DFT results

crystal, space group, method, result
V4MoAl, P4/mmm, PBEsol+DMFT, maximum dynamically screened moment of a d shell in the paramagnetic state 0.299 Bohr magnetons; largest instantaneous d-shell magnetic moment 1.955 Bohr magnetons
Nb3Ga2C, P4132, PBEsol+DMFT, maximum dynamically screened moment of a d shell in the paramagnetic state 0.058 Bohr magnetons; largest instantaneous d-shell magnetic moment 1.689 Bohr magnetons; quasiparticle mass renormalisation 1.084